Cleavage along a (111) plane decorated with H interstitials in Si (No. 227) (hydrogen sheet concentration 7.8/nm², equivalent to 1 in each primitive planar cell, neutral supercell, split at an interlayer distance of 2.36 Å) was studied in DFT-r2SCAN (remark: the guests' form in the crystal is probably only metastable; on a k-mesh that may miss the band edges), where its calculated band gap (at a rigid opening of 0.25 Å) equals 0.00 eV, its calculated band gap (at a rigid opening of 0.36 Å) equals 0.00 eV, its calculated band gap (at a rigid opening of 0.45 Å) equals 0.00 eV, its calculated band gap (at a rigid opening of 0.65 Å) equals 0.00 eV, its calculated band gap (at a rigid opening of 0.9 Å) equals 0.00 eV and its calculated band gap (at a rigid opening of 1.4 Å) equals 0.25 eV.